According to PBEsol, Ge randomly substituted for Al in cubic aluminum in Fm-3m (concentration of 12.0 per 100 host sites) has a typical Ge–Ge NN distance of 3.00 Å, a typical nearest-neighbor distance from Ge to Al of 2.80 Å and a typical Al–Al NN distance of 2.82 Å.